Calculations on Zr segregated at the Σ5 (210)[001] symmetric tilt grain boundary in bcc Mo (solute replacing Mo at 2.4 Å from the GB plane, coverage of 1 atom per 0.89 nm²) with r²SCAN (remark: this method missed its lab check) yield a segregation energy ΔE_seg from a bulk Mo substitutional site (negative if bound) of -0.09 eV.